Computed values

PBEsol gives Bi1 Na2 Rb1 (space group Pmmn, No. 59) a volume of 37.4 Å³/atom.

r2SCAN+SOC predicts that ordered MnSn0.5Ge0.5 (space group I4mm, No. 107) ((001) plane strained biaxially by +2%) has a volume of 15.3 Å³/atom.